DFT results

compound & symmetry & system & functional & remark & result \\
\hline
reaction in which the HF2⁻ anion, accompanied by the NH4⁺ cation, splits the Si–O bond of Si(OSiH3)2(CH3)–OSiH3 (a cluster model of a low-permittivity organosilicate) in water & - & 3 extra explicit H2O, [preassociated etchant] = 1 M, associative mechanism & ωB97M-V/SMD//B3LYP-D4 & this method missed its lab check & ΔE_el(separated reactants → reactant complex) -31.1 kJ mol⁻¹; electronic energy of transition state 1 (silicon–fluorine bond formation) referenced to the infinitely separated reactants -8.4 kJ mol⁻¹; E_el(adduct intermediate) − E_el(separated reactants) -16.6 kJ mol⁻¹; electronic energy ΔE_el of the second TS (H transfer with rupture of the Si–O bond) referenced to the infinitely separated reactants -7.5 kJ mol⁻¹; electronic energy of the product complex relative to the isolated reactants -34.8 kJ mol⁻¹ \\
Au & Fm-3m & free-standing 0.99 nm diameter [111] nanowire, 31 atoms per repeat, 300 K, current along the wire & PBEsol + non-self-consistent spin-orbit coupling on rescaled r²SCAN geometries & not checked against measurements & ballistic conductance at E − E_F = -0.2 eV 3.26 G₀; ballistic conductance at E − E_F = -0.1 eV 5.57 G₀; ballistic conductance at E − E_F = +0.1 eV 6.02 G₀; ballistic conductance at E − E_F = +0.2 eV 5.30 G₀ \\
rutile SnO2 & P42/mnm & Ca on Sn's site, charge -2, no free-carrier scattering, 1e20 defects/cm³ & r²SCAN + T-matrix and Boltzmann transport & this method missed its lab check on dopants that give free carriers; the defect's scattering is probably a little low & lattice thermal conductivity perpendicular to the c axis at 300 K 33.5 W m-1 K-1; κ_L ∥ c at 300 K 46.0 W m-1 K-1 \\
amorphous oxide with a metal composition of In:Ga:Zn = 1:2:1 & - & O atom (neighbours Ga at 1.82 Å (which has 4 O), Zn at 2.01 Å (5 O), In at 2.10 Å (6 O)), undefected host, quenched structure no. 3, broadening width 1 eV, energies corrected to reproduce the experimental peak in ZnO & r²SCAN with a full core hole & such values missed their lab check; a learned potential made the glass & oxygen K-edge photoabsorption onset (defined by σ reaching 0.25 Mb) 531.95 eV; spectral centroid E_c of the oxygen K-edge absorption in the range 528 to 548 eV 538.60 eV; oxygen K-edge absorption peak energy (1st of 3 peaks) 533.4 eV; energy position of oxygen K-edge XANES peak 2 of 3 536.1 eV; energy position of peak 3 of 3 in the O K-edge absorption spectrum 538.2 eV \\
epsilon-TiO & - & - & rev-vdW-DF2 & - & highest phonon wavenumber, LO-TO splitting not included 600 cm^-1; phonon zero-point energy 0.073 eV atom⁻¹; lattice vibrational entropy at T = 298 K per mol of formula units 29.5 J/(mol K) \\
reaction Al(N(CH3)2)(acac)* → Al(acac)* + N(CH3)2* on Al-terminated RuAl(100) & - & acac: acetylacetonate & harmonic transition-state theory on r²SCAN+rVV10//rev-vdW-DF2 & the same calculation in rev-vdW-DF2 missed its lab check on barriers & log₁₀ of the forward rate constant k_f (s⁻¹) at 200 °C -3.9; log₁₀ of the forward rate constant k_f (s⁻¹) at 300 °C -0.8; log₁₀ of the forward rate constant k_f (s⁻¹) at 400 °C 1.4; log10 of the reverse reaction rate per site in s⁻¹ at unit coverages and 300 °C 10.3 \\
amorphous WO3, OH coverage 4.1 nm⁻² (native WOx model) & - & reaction SiMe2(NMe2)2 → SiMe2(NMe2)* + NMe2* (SiMe2(NMe2)2 = bis(dimethylamino)dimethylsilane), simulation cell cross-section 1.46 nm² & rev-vdW-DF2//r²SCAN+rVV10 & r2SCAN+rVV10 missed its lab check on barriers; one patch of a glass that a learned potential made & barrier height measured from the adsorbed state 0.70 eV; E_TS − E(separated reactants) -0.38 eV \\
pristine monoclinic HfO2(-111) slab after adding 3.1 HCl per nm² as adsorbate & - & removal of one surface atom as H2O(g), 1.31 nm^2 surface supercell & RPBE//r²SCAN+rVV10 & not checked against measurements; a rebuilt layer, which a real surface needn't reach; an upper bound & minimum removal energy over the sites sampled, any ligands coming from the surface 1.45 eV \\